Simulation summary

Task: estimate the HISS result for the N-for-O substitution in amorphous In-Zn oxide with 1 In to every 5 Zn (at E$_F$ = E$_{CBM}$, against ½N$_2$ and ½O$_2$) (remark: a learned potential made the glass; not checked against measurements, and a related check on crystals missed; a single hole may be bound too weakly).
Answer: standard deviation of the formation energy over sites, charge state 0 0.14 eV

Q: What does r2SCAN+rVV10 give for a ferroelectric Pca2_1 Hf$_{0.5}$Zr$_{0.5}$O$_2$(001) film sandwiched between Ti-terminated TiN(111) electrodes under short-circuit conditions (8 cation planes thick, ordered alloy, rock-salt TiN strained to fit the film, abrupt single-domain model, polarization counted from cubic fluorite, with 1 O added for each outermost cation at its top interface, polarized away from the top interface) (remark: not checked against measurements; the film became distorted at an interface)?
A: The electric field in the film perpendicular to the interfaces (positive in the polarisation direction) is -5.7 MV/cm.

Task: estimate the r2SCAN ΔSCF result for an O atom (neighbours Zn at 1.91 Å (which has 4 O), Zn at 1.97 Å (4 O), Zn at 2.07 Å (4 O), In at 2.20 Å (5 O); 2.55 Å from the defect) at interstitial H (charge -1; as H on metal; nearest metals Zn at 1.7 Å, In at 1.8 Å, Zn at 2.5 Å, In at 2.8 Å and Zn at 3.3 Å) in amorphous In-Zn oxide (In:Zn = 1:1) (remark: not checked against measurements; a learned potential made the glass; usually not the lowest form at this charge; without the cell's charged background, about 0.2 eV higher per unit of positive charge).
Answer: O 1s core-level binding energy shift relative to the O average in the defect-free film -0.15 eV

Task: estimate the ωB97M-V with measured sublimation enthalpies result for the reaction Co(CO)3(NO)(g) → Co(s) + CO2(g) + 2 CO(g) + 1/2 N2(g) (remark: this method missed its lab check).
Answer: ΔH_298K for the reaction -3.35 eV

Q: What does PBE0-D3(BJ)//ωB97X-D3(BJ) give for dissociative electron attachment to gas-phase SiF$_2$ yielding F⁻ and SiF (remark: not checked against measurements)?
A: The thermochemical onset at 0 K is 3.17 eV.

Task: estimate the ωB97M-V//ωB97X-D3(BJ) result for the gas-phase DI channel e⁻ + WHCl$_4$ → 2e⁻ + WCl$_4$⁺ + H (remark: not checked against measurements).
Answer: thermochemical onset at 0 K 10.08 eV

Q: What does harmonic transition-state theory on RPBE//rev-vdW-DF2 give for the reaction MoOI* → MoO* + I* on Si-terminated tetragonal MoSi2(112)?
A: The decadic logarithm of the forward rate coefficient in s⁻¹ at 200 °C is 7.7, the decadic logarithm of the forward rate coefficient in s⁻¹ at 300 °C is 8.5, the decadic logarithm of the forward rate coefficient in s⁻¹ at 400 °C is 9.1 and the log₁₀(k_−1/s⁻¹), reverse step, per site with θ = 1 for each reacting adsorbate, T = 300 °C is 9.7.

Task: estimate the PBEsol ΔSCF on r2SCAN+rVV10 geometries result for a surface Rh atom (bonded to 9 Rh, and to Cl and Al of the adsorbate; 0.1 Å above the adsorbate-free surface's top heavy atom) beside the adsorbed product of the step AlCl3 → AlCl2* + Cl* on adsorbate-free Rh (111) facet (adsorbed at an areal density of 1.01/nm²) (remark: its lab check passed, but had no case like this; the product may have lower forms).
Answer: BE(Rh 3d5/2) relative to the Fermi edge with single-line experimental calibration 307.00 eV and Rh 3d5/2 binding energy shift relative to the substrate peak -0.22 eV

Q: What does r2SCAN+rVV10 give for a short-circuited capacitor of tetragonal P4mm BaTiO$_3$(001) with Co-terminated CoAl(001) electrodes (17 cation layers, TiO$_2$-terminated, CsCl-type CoAl strained to match the film, abrupt interfaces, single domain, layers numbered from the interface the polarization points away from) (remark: not checked against measurements)?
A: The avg. cation Bader charge, cation plane no. 7 is 2.30 e, the avg. cation Bader charge, cation plane no. 8 is 1.56 e, the avg. cation Bader charge, cation plane no. 9 is 2.30 e, the avg. cation Bader charge, cation plane no. 10 is 1.56 e, the avg. cation Bader charge, cation plane no. 11 is 2.30 e and the avg. cation Bader charge, cation plane no. 12 is 1.56 e.

Task: estimate the RPBE result for C at the Σ9 symmetric tilt boundary with GB plane (114) and tilt axis [1-10] in bcc W (0.85 nm² per solute atom) (remark: only its sign in r2SCAN was checked against measurements).
Answer: Rice-Wang change in work of separation per solute atom, solute left in its as-cleaved position (negative if embrittling) 0.28 eV

Q: What does transition-state theory on ωB97M-V//r2SCAN+rVV10 give for tricarbonyl(trimethylenemethane)ruthenium adsorbed on a full inhibitor layer of butanal (bound by butanal → C4H8O*; 0.9 per nm²) on amorphous Si3N4 with 4.3 NH2 and 4.3 NH per nm² (1.16 nm² cell) (remark: not checked against measurements; one patch of a glass that a learned potential made; the slab has a lower form; with estimated vibrations)?
A: The Arrhenius E$_{des}$ for intact molecular desorption at 250 °C is 0.72 eV, the base-10 logarithm of the rate constant for desorption of the intact molecule in s⁻¹ at 150 °C is 8.9, the base-10 logarithm of the rate constant for desorption of the intact molecule in s⁻¹ at 250 °C is 10.6 and the base-10 logarithm of the rate constant for desorption of the intact molecule in s⁻¹ at 350 °C is 11.7.

Task: estimate the RPBE on rescaled rev-vdW-DF2 geometries result for O substituting for one Cu atom at a depth of 4.1 Å in Cu(111) (O shifts off the site during geometry optimization) (remark: the same calculation in rev-vdW-DF2 missed its lab check on pure metals).
Answer: formation energy of substitutional O on the Cu site relative to H$_2$O(g) − H$_2$(g) and Cu(s) 2.89 eV

Task: estimate the PBEsol on HSE06 geometries result for F on O's site in α-Al2O3 (R-3c) (charge 0, spin 1/2, about C2 symmetry, nucleus: O with 4 Al at 1.87 to 1.99 Å, 1.89 Å from the atom with the most spin, mean of 2 alike) (remark: this charge is never the stable one).
Answer: isotropic ¹⁷O hyperfine constant A$_{iso}$ -59.1 MHz, ¹⁷O anisotropic hfi parameter (A∥ − a)/2 -2.04 MHz, nuclear quadrupole coupling constant of ¹⁷O 2.67 MHz and net unpaired spin inside the atomic Voronoi polyhedron 0.022 electrons

Task: estimate the transition-state theory on rev-vdW-DF2//r2SCAN+rVV10 result for the reaction O-[C5H13O2Si]* + Hf(OtBu)4 → O-Hf(OtBu)3* + [C5H13O2Si]OtBu (Hf(OtBu)4 = tetrakis(tert-butoxo)hafnium) at a full inhibitor layer of trimethoxy(propyl)silane (bound by Si(nPr)(OMe)3 + H* → SiC5H13O2* + CH4O; 2.8 per nm²), less one molecule per cell, on amorphous SiO$_2$ surface bearing 4.1 OH groups per nm² (A = 1.45 nm², P = 10 Pa) (remark: not checked against measurements; an unconfirmed saddle; crowded by its periodic images; one patch of a glass that a learned potential made; the separated products may be too high; the slab has a lower form; with estimated vibrations).
Answer: lg(r$_{net}$ / s⁻¹) per site, competing pathways excluded, T = 150 °C -30.8, lg(r$_{net}$ / s⁻¹) per site, competing pathways excluded, T = 250 °C -26.6 and lg(r$_{net}$ / s⁻¹) per site, competing pathways excluded, T = 350 °C -23.8

Q: What does scalar-relativistic CCSD(T) give for the isolated neutral Li–Au diatomic system (lowest-energy state found, with respect to the isolated atoms) (remark: not checked against measurements)?
A: The interaction energy at a separation of 0.125 Å is 9757.6 eV, the interaction energy at a separation of 0.15 Å is 6925.0 eV, the interaction energy at a separation of 0.2 Å is 3828.0 eV, the interaction energy at a separation of 0.25 Å is 2347.1 eV, the interaction energy at a separation of 0.3 Å is 1546.2 eV and the interaction energy at a separation of 0.35 Å is 1060.0 eV.

Q: What does r2SCAN meta-GGA give for interstitial Ni in amorphous CaMgSi$_2$O$_6$ (charge state +1, averaged over the lowest-energy site in each cell) (remark: this method missed its lab check; a learned potential made the glass)?
A: The d$_{min}$(Ni–X), X = any neighbouring atom is 2.00 Å.

Task: estimate the ωB97M-V/C-PCM//B3LYP-D4 result for the aqueous reaction Br2 + In(OH)2(NH2)(H2O) → NH2Br + InBr(OH)2(H2O) (undissociated molecules at 1 mol/L in pure water, no explicit solvent) (remark: checked against only a few measurements).
Answer: reaction Gibbs energy Δ$_r$G at 25 °C -21.8 kJ/mol

Task: estimate the HISS result for O_i in a-In-Ga-O (In:Ga = 1:2) (site whose q = 0 optimized structure is a peroxide, cation distances 2.00 Å (Ga) and 2.27 Å (In) for one O, 1.91 and 2.02 Å (both Ga) for the other) (remark: a learned potential made the glass; not checked against measurements, and a related check on crystals missed; a single hole may be bound too weakly; one site in one model).
Answer: (0/-) CTL below the CBM 1.44 eV, (-/2-) CTL below the CBM 1.57 eV, acceptor ionization energy (0/-) 2.57 eV and (-/2-) CTL above the VBM 2.43 eV

Task: estimate the LDA on r2SCAN+rVV10 geometries result for a freestanding (-111)-oriented monoclinic Hf$_{0.5}$Zr$_{0.5}$O$_2$ (P21/c) thin film with a thickness of 6 cation layers (Hf and Zr in alternate planes, bare, doped with 2 Y for Hf and 1 O vacancy per 44 Å² cell, dopants in the outermost cation layer) (remark: not checked against measurements).
Answer: E$_{sol}$ (from bixbyite Y$_2$O$_3$, releasing m-HfO$_2$) -0.405 eV per Y and ΔE$_{vac}$(doped) − ΔE$_{vac}$(undoped) with ΔE$_{vac}$ taken as dopant-side face minus far face -1.07 eV

Task: estimate the r2SCAN-D4//ωB97X-D3(BJ) result for the gas-phase ion-pair formation e⁻ + AlH3(NHMe2) → AlH3⁻ + HNMe2⁺ + e⁻ (remark: not checked against measurements).
Answer: thermochemical onset at 0 K 8.78 eV

Task: estimate the r2SCAN with a full core hole result for an O atom (of a hydroxyl; neighbours Ga at 2.04 Å (which has 5 O), In at 2.28 Å (5 O), In at 2.34 Å (6 O); H at 0.979 Å; 0.98 Å from the defect) at interstitial H (charge +1; as a hydroxyl; nearest metals Ga at 2.5 Å, Zn at 2.6 Å, In at 2.7 Å, In at 2.9 Å and In at 3.1 Å) in amorphous In-Ga-Zn-O (In:Ga:Zn = 3:1:1) (remark: such values missed their lab check; a learned potential made the glass).
Answer: O K-edge NEXAFS onset shift referenced to the same atom without the defect 1.92 eV and shift in the center of gravity of the O K-edge absorption relative to the same atom without the defect 0.80 eV

Task: estimate the r2SCAN+rVV10 result for the reaction [C6H5N]H* + Hf(NMe2)4 → [C6H5N]Hf(NMe2)3* + HNMe2 (Hf(NMe2)4 = tetrakis(dimethylamido)hafnium) at a full inhibitor layer of aniline (bound by aniline + OH* → C6H6N* + H2O; 3.6 per nm²) on w-CoO(0001) with a bridging OH density of 5.7 × 10¹⁴ cm⁻² (Co native oxide model) (in-plane cell area 1.40 nm²).
Answer: shorter forming-or-breaking H-N distance at the TS 1.03 Å, d$_{long}$(H-N) of the reacting pairs at the TS 2.26 Å, shorter forming-or-breaking Hf-N distance at the TS 2.37 Å and d$_{long}$(Hf-N) of the reacting pairs at the TS 2.88 Å

Q: What does HSE06 + Boltzmann transport with a constant mean free path give for Lu$_3$BC$_3$ (Cmcm) (r²SCAN geometry, a < b < c setting) (remark: the same calculation in r2SCAN missed its lab check)?
A: The 295 K Hall concentration (unsigned, from the mean Hall coefficient) is 0.713 ×10²² cm⁻³ and the carrier Hall mobility normalised to a mean free path of 1 nm at 295 K is 1.06 cm2/V·s.

Q: What does r2SCAN meta-GGA give for Si on Zr's site next to a vacancy of O in monoclinic ZrO2 (P21/c) (in its lowest form at each charge) (remark: the supercell may bias an open shell's anisotropy; not checked against measurements)?
A: The lowest of the three principal elastic dipole components, charge -1, Fermi level pinned to the VBM (positive = lattice dilation) is -2.3 eV, the elastic dipole tensor, middle principal component, q = -1, E$_F$ at VBM, positive if the defect expands the lattice is 3.3 eV and the maximum principal elastic dipole, charge -1, E$_F$ − E$_{VBM}$ = 0 (positive for expansion) is 8.6 eV.

Task: estimate the RPBE + transition-state theory with r2SCAN vibrations result for a $\mathrm{Si_{i}}$ center in pentatungsten trisilicide (I4/mcm) (remark: the same calculation in r2SCAN missed its lab check on diffusion in compounds; the barrier is too low for transition-state theory).
Answer: log₁₀ of the defect's own diffusivity parallel to c (cm²/s, not multiplied by defect concentration) at 300 °C -4.0

Task: estimate the rev-vdW-DF2 result for the band of the rock of NH2 bonded to Si (4 modes per cell) on Si(100)-(2×1), with one NH2 and one H on each dimer, and every NH2 on the same side of the row (1.2 nm² cell).
Answer: mean harmonic wavenumber weighted by IR intensity 847 1/cm

Task: estimate the rev-vdW-DF2//r2SCAN+rVV10 result for an inhibitor layer of aniline (bound by aniline → C6H6N* + ½ H2) on Ru(0001), with a quarter layer of O in hcp hollows (2×2) (1.76 nm² cell) (remark: r2SCAN+rVV10 missed its lab check on layers' densities and losses).
Answer: coverage-dependent reaction energy per added molecule (3.4 to 4 molecules per nm²) -0.92 eV and coverage-dependent reaction energy per added molecule (4 to 4.5 molecules per nm²) 1.35 eV

Task: estimate the PBE0-D3(BJ)//ωB97X-D3(BJ) result for gaseous AsCl2(OtBu) (name: (tert-butoxy)dichloroarsine) (remark: not checked against measurements).
Answer: vertical ionisation energy (VIE) 9.95 eV, electron affinity (adiabatic) 1.46 eV and vertical detachment energy (VDE) of the anion 3.32 eV

Q: What does DD-RSH-CAM give for interstitial W in zinc-blende GaSb (F-43m) (remark: a lower state may be missing; a further charge may be stable; this method missed its lab check)?
A: The lowest stable net charge is 0.00 e.

Task: estimate the HSE06 hybrid DFT result for a vacancy of O in ZrSiO4 (I41/amd) (in its lowest form at each charge) (remark: the supercell may bias an open shell's anisotropy; not checked against measurements).
Answer: change in charged-state formation energy at E$_F$ = VBM, q = -1, hydrostatic ΔV/V = -1.5% -4 meV, change in charged-state formation energy at E$_F$ = VBM, q = -1, hydrostatic ΔV/V = +1.5% -14 meV, change in defect formation energy at -2% biaxial strain in the (001) plane for charge state -1, with the Fermi level at the VBM -24 meV, change in defect formation energy at +2% biaxial strain in the (001) plane for charge state -1, with the Fermi level at the VBM -73 meV, E$_{form}$(ε = -1%) − E$_{form}$(ε = 0), uniaxial σ ∥ [100], q = -1, E$_F$ = E$_V$, lowest-energy orientation -31 meV and E$_{form}$(ε = +1%) − E$_{form}$(ε = 0), uniaxial σ ∥ [100], q = -1, E$_F$ = E$_V$, lowest-energy orientation -39 meV

Task: estimate the transition-state theory on r2SCAN+rVV10 result for MoCl5 adsorbed on a full inhibitor layer of ethanol (bound by EtOH + OH* → C2H5O* + H2O; 5.6 per nm²), less one molecule per cell, on Cu$_2$O(100) with 5.6 bridging OH/nm² (model of native copper oxide) (in-plane cell area 1.43 nm²) (remark: not checked against measurements; with estimated vibrations).
Answer: Arrhenius E$_{des}$ for intact molecular desorption at 400 °C 1.88 eV, log10 of the prefactor of molecular desorption in s⁻¹ at 400 °C 17.4, base-10 logarithm of the rate constant for desorption of the intact molecule in s⁻¹ at 250 °C -0.7, base-10 logarithm of the rate constant for desorption of the intact molecule in s⁻¹ at 400 °C 3.4 and base-10 logarithm of the rate constant for desorption of the intact molecule in s⁻¹ at 550 °C 5.9

Task: estimate the PBEsol + defect scattering theory result for a $\mathrm{Si_{Al}}$ center in aluminum (Fm-3m).
Answer: specific residual resistivity (dilute limit) 0.558 μΩ cm per at.%